I adsorbed on clean Si(111)-2×2 (adatom and rest-atom structure), 10.4 atoms/nm², reaction 1/2 I2(g) → I(surface), 1.53 nm² surface cell; RPBE//r²SCAN+rVV10 (remark: r2SCAN+rVV10 missed its lab check on metals; a rebuilt layer, which a real surface needn't reach); avg. reaction energy, zero to current coverage: -0.78 eV; average reaction energy from 7.8 per nm² to this coverage: 0.05 eV